First-principles data

Task: estimate the r2SCAN+rVV10 result for P42/nmc tetragonal Hf₀.₅Zr₀.₅O₂ containing 6.25% silicon on the metal sites (clamped to the polar phase's (111) plane at -2% biaxial strain, in its own lowest orientation, one quasi-random Hf15Zr15Si2O64 cell) (remark: the tetragonal cell is distorted, and is tetragonal only on average).
Answer: effective coordination number of silicon 4.0, average bond length lav of Si 1.668 angstrom, effective coordination number of hafnium 6.3, average bond length lav of Hf 2.114 angstrom, effective coordination number of zirconium 6.7 and average bond length lav of Zr 2.145 angstrom

Task: estimate the HSE result for Mn migration by the interstitial mechanism in zinc-blende GaAs [F-43m] (path: the lowest for long-range travel, charge +2) (remark: the same calculation in r2SCAN missed its lab check).
Answer: ΔP_min, lowest principal value of the transition-state elastic dipole tensor less the orientational average of the ground-state one (P > 0 for expansion) -0.4 eV, intermediate principal component of the activation elastic dipole, saddle point minus orientation-averaged ground state (positive if it expands the crystal) 2.6 eV and largest eigenvalue of ΔPij = Pij(saddle) − ⟨Pij(ground state)⟩ averaged over orientations (positive for lattice expansion) 2.6 eV

Q: What does B3LYP-D4/C-PCM give for TS1 for Ge–Si bond cleavage in Ge(OH)₂F-SiH₃ (SiGe cluster model) by aqueous HF₂⁻ (3 further explicit waters, etchant at 1 mol/L, associative path; at this point: Ge-F forms and H transfer)?
A: The Ge-Si bond distance (bond to the leaving group) is 2.392 angstrom, the absolute value of the imaginary frequency is 39 cm⁻¹, the forming Ge–F bond distance is 2.839 angstrom and the angle between the forming bond and the leaving-group bond is 74 degrees.

Q: What does PBE0-D3(BJ)/SMD//B3LYP-D4 give for the aqueous cleavage of the Si-F bond of Si(OSiH3)3-F (a cluster model of fluorinated SiO2) by H3PO4 (3 further explicit waters, etchant at 1 mol/L, associative path) (remark: this method missed its lab check; the change with temperature is unreliable)?
A: The log10 of the Eyring rate constant per bond (s⁻¹) at 80 °C and 1 M etchant is 0.3 and the log10 of the Eyring rate constant per bond (s⁻¹) at 160 °C and 1 M etchant is 0.4.

Task: estimate the transition-state theory on HSE06-D3(BJ)//r2SCAN+rVV10 result for the reaction SiCl2(g) → SiCl2* (addition to dangling bonds; the Si atom bridges the two sites) at the two atoms of one dimer (bare Si and bare Si) on otherwise Cl-passivated Si(001)-2×1 surface (2.36 nm² cell) (remark: r2SCAN+rVV10 missed its lab check on barriers; a barrierless path may exist; a lower path may exist; the saddle may be that of another motion).
Answer: log10 of the rate coefficient in s⁻¹ for crossing the barrier out of the adsorbed state at 400 °C 11.9, log10 of the rate coefficient in s⁻¹ for crossing the barrier out of the adsorbed state at 600 °C 12.1, log10 of the rate coefficient in s⁻¹ for crossing the barrier out of the adsorbed state at 800 °C 12.3 and log10 of the rate coefficient in s⁻¹ for crossing the barrier out of the adsorbed state at 1000 °C 12.4

Task: estimate the DD-r2SCAN result for a Si substitutional on Hf in m-HfO₂ (in its lowest form at each charge) (remark: the supercell may bias an open shell's anisotropy; not checked against measurements).
Answer: lowest of the three principal elastic dipole components, charge +1, Fermi level pinned to the VBM (positive = lattice dilation) -15.2 eV, intermediate principal value of the force dipole tensor (elastic dipole, positive for dilation of the crystal) in the +1 charge state, EF at the valence band top -6.8 eV and largest principal elastic dipole component, q = +1, Fermi level referenced to and set at the VBM (positive sign for lattice dilation) 0.4 eV

Q: What does RPBE give for a F interstitial defect in Pt (in the lowest form on its migration path) (remark: the same calculation in PBEsol missed its lab check)?
A: The diagonal component of the isotropic elastic dipole tensor, P11 = P22 = P33 (positive for lattice expansion) is 25.4 eV.

Task: estimate the PBEsol on rescaled r2SCAN geometries (VASP) result for substitutional S on the C site at the (111) intrinsic stacking fault in C [Fd3̄m, #227] (charge 0) (remark: not checked against measurements; a lower structure may be missing).
Answer: ΔE_seg (site adjacent to the fault plane, nearest position, negative = segregation favored) -0.473 eV

Task: estimate the r2SCAN ΔSCF result for an Al atom (bonded to 3 O at 1.76 to 1.79 Å and 1 W at 2.81 Å; 3.3 Å from the defect's centre; 2.6 Å into the amorphous Al2O3 from the electrode's outer plane) at Cl on O's site (1.8 Å into the amorphous Al2O3 from the electrode's outer plane) in a stack of a-Al₂O₃ between two W(110) contacts (6.2 extra O/nm²) (remark: atoms' shifts narrowly missed their lab check; one small model of the interface; the stack has a lower, rebuilt form; includes a wider rearrangement of the stack; atoms move off their sites; the frozen core made Al's shifts 12% off in test molecules).
Answer: XPS binding-energy shift of Al 2p from the same atom's defect-free value -1.49 eV

Q: What does r2SCAN+rVV10 give for an N atom (in C4H12NSi; bonded to H, C and Si; accepting an H bond from O) of the adsorbed product of the step O-H* + SiH2(NHtBu)2 → O-SiH2(NHtBu)* + tBuNH2 on a-SiO₂ functionalized with OH at 4.1 groups/nm² (coverage 0.69 per nm²) (remark: one small patch, and a learned potential made the glass; the surface is metastable, as it has a lower form; the product may have lower forms)?
A: The N–H bond length is 1.02 angstrom, the N–C bond length is 1.50 angstrom, the N–Si bond length is 1.75 angstrom, the H-to-acceptor distance in the hydrogen bond received from oxygen is 1.73 angstrom and the height along the surface normal, measured from the adsorbate-free slab's topmost heavy atom is -0.1 angstrom.

Task: estimate the harmonic transition-state theory on r2SCAN+rVV10//rev-vdW-DF2 result for the reaction Ti(C6H6)* → Ti(cyclo[CCHCHCHCHCH])* + H* on Si-terminated C49-TiSi2(021) (axes a < c < b) (remark: the same calculation in rev-vdW-DF2 missed its lab check on barriers).
Answer: log10 of the rate constant of the forward reaction in s⁻¹ at 200 °C -7.9, log10 of the rate constant of the forward reaction in s⁻¹ at 300 °C -4.3, log10 of the rate constant of the forward reaction in s⁻¹ at 400 °C -1.8 and 300 °C reverse rate constant per site at unit coverages, log10(k/s⁻¹) -1.6

Task: estimate the DFT-LDA result for layer-ordered wurtzite AlN with dopants filling adjoining basal planes in succession (Mg on 25% and Zr on 25% of all cation sites) (stress-free, Al24Mg12Zr12N48 cell, single domain) (remark: not checked against measurements).
Answer: e33 piezoelectric coefficient 1.71 C m⁻², e31 piezoelectric coefficient -0.55 C m⁻², e15 piezoelectric coefficient -0.48 C m⁻² and piezoelectric stress constant e31,f of a clamped thin film -1.50 C m⁻²

Q: What does r2SCAN with HSE06 band edges + a polaron self-interaction correction give for interstitial Ti in ZnInGaO4 [R3m] (remark: a lower state may be missing; an unsure finite-size correction; the guest may have taken a host atom's site)?
A: The zero-phonon line for hole capture in charge state +3 is 2.07 eV, the dFC (hole capture, initial charge state +3) is 1.04 eV, the mean phonon energy ħω for hole capture at q = +3 is 66 meV, the HR factor S, lower limit (h⁺ capture, charge state +3) is 15.8, the crossing-point barrier for nonradiative multiphonon hole capture by the center in charge state +3 is 0.25 eV and the full width at half maximum of the emission band at 300 K for hole capture at charge +3 is 0.67 eV.

Q: What does rev-vdW-DF2 give for an adlayer of atomic C on Ni/Si-terminated NiSi(010) (axes b < a < c) (1.16 nm² cell) (remark: not checked against measurements; the surface itself rearranges)?
A: The mean formation energy per adsorbate at 8.7 per nm², against CH₄(g) and H₂(g) is 2.31 eV, the mean formation energy per adsorbate at 10.4 per nm², against CH₄(g) and H₂(g) is 2.39 eV and the mean formation energy per adsorbate at 11.3 per nm², against CH₄(g) and H₂(g) is 2.47 eV.

Task: estimate the RPBE + transition-state theory with r2SCAN vibrations result for Mo₅Si₃ [I4/mcm, #140] (0.2 at.% excess Si) (remark: the same calculation in r2SCAN missed its lab check on diffusion in compounds; a lower path may exist).
Answer: diffusion activation energy Q of Si in the c direction at 300 °C (net atomic transport, not tracer) 3.16 eV, log₁₀ of the c-axis Si diffusivity for net mass transport (not the tracer diffusivity) in cm²/s at 100 °C -41.6, log₁₀ of the c-axis Si diffusivity for net mass transport (not the tracer diffusivity) in cm²/s at 300 °C -26.7 and log₁₀ of the c-axis Si diffusivity for net mass transport (not the tracer diffusivity) in cm²/s at 400 °C -22.6

Q: What does r2SCAN on HSE06 geometries give for C on N's site in wurtzite AlN [P63mc] (charge +1, spin 1, about C1 symmetry, nucleus: Al with 3 N at 1.85 Å and 1 C at 2.15 Å, 2.15 Å from the atom with the most spin) (remark: the isotropic part lacks core polarization)?
A: The ²⁷Al isotropic hyperfine coupling constant is -8.59 MHz and the b(²⁷Al) = (A∥ − A_iso)/2 is 7.04 MHz.

Q: What does r²SCAN give for interstitial Pt in anatase TiO2 [I41/amd]?
A: The Bader charge of the Pt atom in charge state +5 is 1.68 e, the Bader charge of the Pt atom in charge state +4 is 1.53 e and the Bader charge of the Pt atom in charge state +2 is 0.81 e.

Q: What does ωB97M-V with measured sublimation enthalpies and rev-vdW-DF2's formation energy of the solid give for the reaction Ru(C6H6)(chd)(g) + 6 Al(C2H5)3(g) → RuAl6(s) + 2 C6H6(g) + 17/2 C2H4(g) + 19/2 C2H6(g) + 1/2 H2(g) (chd: 1,3-cyclohexadiene) (remark: this method missed its lab check)?
A: The ΔrH(298 K) is -2.49 eV.

Q: What does ωB97M-V/C-PCM//B3LYP-D4 with no outer waters give for the ligand-exchange equilibrium [Ru(H₂O)₆]³⁺ + C₃H₆NO₃⁻ ⇄ [Ru(C₃H₆NO₃)(H₂O)₄]²⁺ + 2 H₂O in aqueous medium (ligand, in any protonation state: L-serinate) (remark: the same calculation in ωB97M-V/SMD missed its lab check)?
A: The common logarithm of the equilibrium binding constant at 25 °C is 40.7.

Q: What does r2SCAN-D4//ωB97X-D3(BJ) give for the gas-phase dissociative ionization e⁻ + SiH2(NHMe2) → SiH(NHMe2)⁺ + H + 2 e⁻ (remark: not checked against measurements)?
A: The 0 K thermochemical threshold energy is 9.46 eV.

Task: estimate the DFT-LDA result for wurtzite-type ZnO containing La at 8.33% of cation sites and charge-balancing cation vacancies at 4.17% of cation sites (stress-free, one quasi-random Zn42La4O48 cell) (remark: not checked against measurements).
Answer: lattice constant a 3.204 angstrom and lattice constant c 5.242 angstrom

Q: What does rev-vdW-DF2 give for splitting of CH₃C(N)NCO* into co-products CH₃CN* and NCO* on the (111) face of copper?
A: The C-N bond length in the transition state (breaking bond) is 1.93 angstrom, the modulus of the imaginary harmonic frequency of the transition structure on a rigid slab is 256 cm⁻¹, the net Bader charge of the adsorbate at the transition state is -0.66 e and the ZPE(TS) − ZPE(reactant state) is -0.07 eV.

Task: estimate the PBEsol (partly with r2SCAN force constants) + T-matrix and Boltzmann transport result for a substitutional Rh impurity in Ge (charge -1, no free-carrier scattering, 1e20 defects/cm³) (remark: the same calculation in r2SCAN missed its lab check on dopants that give free carriers; rough, as its electronic state depends on the k-points; the host's gap nearly or wholly closes in this functional; the force constants are rough; sensitive to a small gap between the defect's levels).
Answer: κL (300 K, defect mass perturbation only) 47.2 W/m-K and lattice thermal conductivity κL at 300 K including only the force-constant perturbation of the defect 17.9 W/m-K

Task: estimate the harmonic transition-state theory on r2SCAN+rVV10//rev-vdW-DF2 result for TaNBr* → TaBr* + N* on ε-TaN(101̄1) (N-terminated) (remark: the same calculation in rev-vdW-DF2 missed its lab check on barriers; the saddle has no imaginary mode on a rigid slab).
Answer: log10 of the rate constant of the forward reaction in s⁻¹ at 200 °C -3.0, log10 of the rate constant of the forward reaction in s⁻¹ at 300 °C -0.2, log10 of the rate constant of the forward reaction in s⁻¹ at 400 °C 1.8 and 300 °C reverse rate constant per site at unit coverages, log10(k/s⁻¹) 8.4

Task: estimate the GGA-PBEsol result for rutile TiO2 with 2 Al for Ti and 1 O vacancy in 8 formula units (lowest arrangement found, (110) film strained 50% of the way to the lattice of RuO2, space group Cm, the ideal rutile cell's axes a ≤ b) (remark: not checked against measurements; the cell is polar, so this may be a frozen ferroelectric's response; undoped rutile TiO2 comes out much too soft; includes local shifts around the defects).
Answer: ionic polarisation using formal charges 15.1 μC/cm²

Task: estimate the transition-state theory on r2SCAN+rVV10 result for tetrakis(dimethylamido)hafnium adsorbed on a full inhibitor layer of bis(dimethylamino)dimethylsilane (bound by SiMe2(NMe2)2 + H* → SiC4H12N* + C2H7N; 2.0 per nm²) on OH/NH-covered β-Si₃N₄(0001), with 6.0 OH nm⁻² and 6.0 NH nm⁻² (1.50 nm² cell, gas at 10 Pa) (remark: not checked against measurements; the slab has a lower form; with estimated vibrations).
Answer: log10 of the fractional coverage of physisorbed or chemisorbed intact molecules in equilibrium with the gas at 250 °C, not counting reactions -10.6

Task: estimate the r2SCAN+rVV10 result for O₂ adsorbed on the amorphous Al₂O₃ surface carrying 7.2 OH per square nanometre (coverage 0.90 per nm², intact) (remark: one small patch, and a learned potential made the glass; the surface is metastable, as it has a lower form).
Answer: adsorbate net charge from Bader analysis -0.03 e, vacuum energy level shift on adsorption 0.00 eV and size of the Hirshfeld-partitioned spin moment on the adsorbed species 1.96 μ_B

Q: What does r2SCAN with semicore states give for a Ga atom (bonded to 4 O at 1.81 to 1.87 Å) in amorphous In-Ga-O with In:Ga = 1:2 (defect-free, quenched sample 2) (remark: such values missed their lab check; a learned potential made the glass)?
A: The ⁷¹Ga NMR quadrupolar coupling parameter C_Q is 17.4 MHz.

Q: What does TASK on r2SCAN+rVV10 geometries give for an MFM capacitor at V = 0 (film: Pca21 Hf₀.₅Zr₀.₅O₂ (001), both electrodes: Mo (110)) (8 cation planes thick, ordered alloy, at -1% biaxial strain, bcc Mo strained to fit the film, abrupt single-domain model, polarization counted from cubic fluorite) (remark: not checked against measurements)?
A: The internal electric field along the film normal (positive along the polarization) is 0.0 MV/cm.

Task: estimate the HSE06 on r2SCAN geometries result for the coherent twin interface on the (111) plane in ZnS [F4̄3m, #216] (a rotation twin, repeated every 34 Å) (remark: not checked against measurements; a shift away from the gap comes only from the repetition).
Answer: calculated BGN -0.005 eV, valence band maximum relative to that of the perfect crystal 0.003 eV and conduction band offset relative to the perfect crystal (positive upward) 0.007 eV

Q: What does G₀W₀@r2SCAN + r2SCAN relaxation energies give for a S substitutional on O in alpha-TeO₂ (remark: the host's gap may be too narrow; the carriers probably lie mostly on the host's atoms; not converged with the cell's size; not checked against measurements)?
A: The (0/2-) CTL above the VBM is 3.55 eV.

Task: estimate the CCSD(T)//ωB97X-D3(BJ) result for the gas-phase ion-pair formation e⁻ + GeMeBr2 → GeBr2⁻ + CH3⁺ + e⁻ (remark: not checked against measurements).
Answer: 0 K thermochemical threshold energy 9.47 eV